Calculated properties

| crystal | space group | system | functional | remark | result |
|---|---|---|---|---|---|
| CuS$_{2}$ (copper disulfide) | Pnnm | - | LAK | not checked against measurements | ρλ along the a axis at constant λ 9.57 ×10⁻¹⁶ Ω m²; ρλ along the b axis at constant λ 15.0 ×10⁻¹⁶ Ω m²; resistivity–mean free path product for transport along c, constant-λ approximation 13.6 ×10⁻¹⁶ Ω m²; directionally averaged resistivity–mean free path product, constant-λ approximation 12.3 ×10⁻¹⁶ Ω m² |
| IrLaP | I4$_{1}$md | structure optimized with r2SCAN | LAK | - | ρλ along the a axis at constant λ 17.6 ×10⁻¹⁶ Ω m²; resistivity–mean free path product for transport along c, constant-λ approximation 25.2 ×10⁻¹⁶ Ω m²; ρ×λ figure of merit (constant mean free path, from the isotropic average of the conductivity tensor) 19.6 ×10⁻¹⁶ Ω m² |
| β′-ZnAg | - | - | HSE06 | not checked against measurements | ρ₀ × λ, isotropic constant electron mean free path 8.18 ×10⁻¹⁶ Ω m² |
| cubic antiperovskite AlLa$_{3}$N | - | structure optimized with r2SCAN | r2SCAN+SOC | without dispersion, so weakly bound layers or chains may lie too far apart | ρ₀ × λ, isotropic constant electron mean free path 22.9 ×10⁻¹⁶ Ω m² |